Calculated properties

Crystal & Space group & Case & Method & Remark & Result \\
\hline
amorphous InGaZnO4 (cooled at 3 K/ps) & - & O atom (bonded to 2 In and 1 Ga; 2.90 Å from the defect) at interstitial H (charge -1; as H on metal; nearest metals In at 1.9 Å, Zn at 1.9 Å, Zn at 2.5 Å, In at 3.2 Å and In at 3.3 Å) & LAK on r²SCAN geometries & such values missed their lab check; a learned potential made the glass; usually not the lowest form at this charge; includes a lasting rearrangement of the glass & ¹⁷O C_Q 3.57 MHz \\
porous organosilicate glass (SiCOH) with a CH3:Si ratio of 2:3 (Si$_{27}$C$_{18}$O$_{45}$H$_{54}$ model) & - & one Kr atom, at one cell's bottleneck, centred 2.56 Å from the nearest atom of the undisturbed glass, closest contact Kr to H 2.92 Å & PBE0-D3(BJ) on r²SCAN+rVV10 geometries & not checked against measurements; the glass is a bond-switching model & E$_{TS}$ − E$_{gas}$ for permeation (TS: highest point of the easiest path through the glass, gas: free-gas reference state) -0.10 eV; diffusion activation energy E$_D$ (maximum along the most favourable pathway through the glass, measured from the most stable site) 0.15 eV \\
dissociation of MoO(NH$_2$)Cl$_2$* into MoOCl$_2$* and NH$_2$* on Mo/N-terminated β-Mo$_2$N(001) & - & - & r²SCAN+rVV10//rev-vdW-DF2 & the same calculation in rev-vdW-DF2 missed its lab check & activation barrier relative to the adsorbed reactant 1.29 eV \\
zinc-blende aluminum arsenide & - & Ag dopant on an Al site ($\mathrm{Ag_{Al}}$) & DFT-HSE06 & a further charge may be stable & upper limit of the stable charge-state range 0.00 e; q$_{min}$ (lowest stable charge state) -2 e \\
dissociation of adsorbed NH$_2$N into adsorbed NHN and H on Mo(321) & - & - & optB88-vdW//rev-vdW-DF2 & not checked against measurements & ΔE$_{rxn}$ (species adsorbed separately) -0.59 eV \\
α-cristobalite SiO$_2$(101) surface with a single-silanol density of 4.9 nm⁻² & - & reaction O-Hf(OEt)3* → O-HfH(OEt)2* + MeCH=O (β-hydride elimination; following O-H* + Hf(OEt)4 → O-Hf(OEt)3* + EtOH; the grafted Hf is bonded to one O and one OH of the surface), 1.63 nm² cell & ωB97M-V//r²SCAN+rVV10 & not checked against measurements & ΔE$_{rxn}$ (separated products) 2.78 eV; reaction energy with products still adsorbed 1.89 eV; desorption energy of the gaseous product 0.90 eV \\
O interstitial in an amorphous In-Ga mixed oxide (In:Ga = 2:1 by moles of metal) & - & at a site where it rests at charge 0 as a peroxide ion, with O bonded to Ga at 1.90 Å, In at 2.28 Å, and O bonded to Ga at 1.89 Å, In at 2.48 Å & DFT-HSE06 & a learned potential made the glass; not checked against measurements, and a related check on crystals missed; one site in one model & transition level ε(0/2-) measured from the VBM 1.73 eV \\
dissociative electron attachment to gas-phase BOF$_2$ yielding O⁻ and BF$_2$ & - & - & r²SCAN-D4//ωB97X-D3(BJ) & not checked against measurements & thermochemical reaction threshold ΔE(0 K) 4.22 eV \\
the reaction C2H4* → CH2CH* + H* on Rh(111) precovered with 4.0 CH per nm² & - & 1.01 nm² cell & r²SCAN+rVV10//rev-vdW-DF2 & the same calculation in rev-vdW-DF2 missed its lab check on clean surfaces' barriers; the slab's lower magnetic state isn't used & activation barrier relative to the adsorbed reactant 0.33 eV; reverse reaction barrier with respect to separately adsorbed products 0.47 eV; ΔE$_{TS}$ relative to the clean surface (gas-phase reference for both) 0.10 eV \\
O vacancy decorated with 2 F atoms near the amorphous HfO$_2$/amorphous InGaZn$_4$O$_7$ interface & - & 6.7 Å into the amorphous InGaZn4O7 from interface 1 & HISS & one site in one model; a lower structure may be missing; a nearby site is lower; a lower state of another sort isn't counted; not checked against measurements & total detachment energy of 2 F to free atoms, Fermi level at the valence band edge of amorphous InGaZn$_4$O$_7$ 2.27 eV; E$_{bind}$(2 F) referenced to free atoms, positive for binding, at E$_F$ = midgap of a-InGaZn$_4$O$_7$ 5.67 eV; −ΔE for the capture of 2 free F atoms, E$_F$ at the CBM of a-InGaZn$_4$O$_7$ 9.06 eV \\
gas-phase dissociative electron attachment e⁻ + ZnHMe → ZnH⁻ + CH3 & - & - & B2GP-PLYP-D3(BJ)//ωB97X-D3(BJ) & not checked against measurements & thermochemical reaction threshold ΔE(0 K) 2.35 eV \\
Ru(MeCp)2 adsorbed on Ru(0001) & - & - & rev-vdW-DF2 & - & ΔZPE_ads -0.08 eV; net Bader charge of the adsorbate 0.03 e; work-function difference between the surface with and without the adsorbate, one adsorbate per 1.59 nm² -1.28 eV; highest harmonic vibrational frequency of the adsorbate 3149 cm⁻¹ \\
Ge–H cleavage of GeH(GeH$_3$)F-H by OH⁻ (germanium cluster model, aqueous) & - & 3 further explicit waters, etchant at 1 mol/L, an alternative to the lowest path found, associative path & ωB97M-V/SMD//B3LYP-D4 & this method missed its lab check; rough, as a constrained structure stands in for a saddle; ωB97M-V's barriers for Ge and SiGe are far above those from measured etch rates & overall free-energy barrier ΔG‡ (25 °C, largest climb from the reactants or any earlier minimum) 106.6 kJ/mol \\
dissociation of adsorbed NH$_3$ into adsorbed NH$_2$ and an adsorbed H atom on Si-terminated MnP-type RhSi(011) (axes b < a < c) & - & - & optB88-vdW//rev-vdW-DF2 & the same calculation in rev-vdW-DF2 missed its lab check & activation barrier relative to the adsorbed reactant 0.85 eV; E$_{TS}$ relative to the gas-phase reactant -0.28 eV \\
beta-gallium(III) oxide & C2/m & Ta dopant on a Ga site ($\mathrm{Ta_{Ga}}$), octahedral Ga site, charge +2, no free-carrier scattering, 1e20 defects/cm³, averaged over directions & r²SCAN + T-matrix and Boltzmann transport & this method missed its lab check on dopants that give free carriers; the defect's scattering is probably a little low & phonon thermal conductivity at room temperature with mean free paths limited to 20 nm by boundary scattering 5.06 W m⁻¹ K⁻¹; phonon thermal conductivity at room temperature with mean free paths limited to 100 nm by boundary scattering 7.54 W m⁻¹ K⁻¹; phonon thermal conductivity at room temperature with mean free paths limited to 1000 nm by boundary scattering 11.0 W m⁻¹ K⁻¹ \\
w-aluminum nitride & - & complex formed by an Al vacancy and an Y dopant on an Al site ($\mathrm{V_{Al}}$–$\mathrm{Y_{Al}}$), net spin 2 μB at charge +1 and 3 μB at charge 0, in a metastable form at charge +1 & DFT-r2SCAN & the same atoms are lower as another defect; may be a broken-symmetry spin state; the spin is unsure; such values missed their lab check & FWHM at 0 K of the luminescence from electron capture by a centre of charge +1 0.43 eV \\
freestanding (112)-oriented tetragonal HfO$_2$ (P42/nmc) thin film with a thickness of 7 cation layers & - & indexed on a 3.6 × 3.6 × 5.2 Å cell, bare & LDA on r²SCAN+rVV10 geometries & not checked against measurements; the film left that phase as it relaxed, and what it became depends on the search & slab energy in excess of the bulk crystal divided by the total area of both surfaces 1.865 J/m^2; E − E(bulk monoclinic P21/c) 719.3 meV per cation; absolute vacuum-level difference between the two surfaces 0.16 eV \\
a shorted capacitor of wurtzite Al0.67Sc0.33N (0001) between Pt(111) electrodes & - & 8 cation planes thick, ordered alloy with zigzag chains of the rarer cation, fcc Pt strained to fit the film, single domain, with 1 N added for each outermost cation at its top interface, polarized toward the top interface & TASK on r²SCAN+rVV10 geometries & not checked against measurements & through-thickness electric field in the film (positive along P, negative against it) -0.2 MV/cm \\
reaction HCl* → Cl* + H* on Al-terminated RuAl(100) precovered with 20.5 O per nm² & - & 1.07 nm² cell & optB88-vdW//rev-vdW-DF2 & not checked against measurements; the surface itself rearranges; the layer rearranges into a lower form than its reference; an adsorbed state may be short-lived; the layer has a lower arrangement that the search missed; may include a further rebuilding of the surface & ΔE$_{rxn}$ (species adsorbed separately) -1.45 eV \\
reaction Ti(N(CH3)2)3(Cp)* → Ti(CH3NCH2)(N(CH3)2)2(Cp)* + H* on Al-terminated Al3Ti(110) & - & - & harmonic transition-state theory on rev-vdW-DF2 & this method missed its lab check on barriers & log10(k$_1$/s⁻¹), forward step, T = 200 °C 0.6; log10(k$_1$/s⁻¹), forward step, T = 300 °C 2.6; log10(k$_1$/s⁻¹), forward step, T = 400 °C 4.0; log₁₀(k_−1/s⁻¹), reverse step, per site with θ = 1 for each reacting adsorbate, T = 300 °C 6.5; log10 of the reaction probability per gas-surface collision at 300 °C -8.7 \\
Zn$_2$SiO$_4$ in non-crystalline form & - & reaction Si-O + H2O → Si-OH + H-O of one molecule with one Si-O bond, at one 1.62 Å bond picked for a low transition state, with the attacked Si bonded to 4 O, and the leaving O to 1 Si and 2 Zn at angles of 95° and 142° to the bond & r²SCAN+rVV10 & barely checked against measurements; a learned potential made the glass; other bonds change too; probably about 0.2 eV too low, to judge by coupled cluster on molecules; the search is unsure in glasses with a metal; the attacked bond doesn't fully break; includes a lasting rearrangement of the glass & TS energy (relative to the isolated molecule and bare glass) -0.24 eV \\
the reaction Al(N(CH3)2)2Cl* → Al(N(CH3)2)Cl* + N(CH3)2* on Al/Ir-terminated IrAl(110) & - & - & harmonic transition-state theory on r²SCAN+rVV10//rev-vdW-DF2 & the same calculation in rev-vdW-DF2 missed its lab check on barriers & log10(k$_1$/s⁻¹), forward step, T = 200 °C 4.7; log10(k$_1$/s⁻¹), forward step, T = 300 °C 6.3; log10(k$_1$/s⁻¹), forward step, T = 400 °C 7.3; log₁₀(k_−1/s⁻¹), reverse step, per site with θ = 1 for each reacting adsorbate, T = 300 °C 5.3; log10 of the reaction probability per gas-surface collision at 300 °C 0.0 \\
Ni(CH3CH(CH2)NCHCHNCH(CH3)CH3)(iPr-dad) adsorbed on Ni-terminated δ-Ni2Si(100) (axes b < a < c) & - & iPr-dad: 1,4-diisopropyl-1,4-diazabutadiene & rev-vdW-DF2 & this method missed its lab check & formation energy relative to Ni(s), CH$_4$(g), NH$_3$(g) and H$_2$(g) 12.91 eV \\
CF2 adsorbed on W(110), with half a layer of O in threefold hollows (2×1) & - & coverage 0.88 per nm², intact & r²SCAN+rVV10 & at best metastable, as a reacted form is lower in r2SCAN+rVV10 & energy cost of deforming the surface to its adsorbed geometry 0.20 eV; E(adsorbate in adsorbed geometry) − E(relaxed free adsorbate) 0.46 eV; interaction energy of the strained adsorbate and surface in the distortion/interaction analysis -3.13 eV; nonlocal vdW term of the adsorption energy -0.28 eV; change in zero-point vibrational energy on adsorption 0.05 eV; highest harmonic wavenumber of the adsorbate 1108 cm⁻¹ \\